Within PBE+D2, AlF$_5$Fe (space group Immm, #71) is found to have a calculated electronic band gap of 0.55 eV.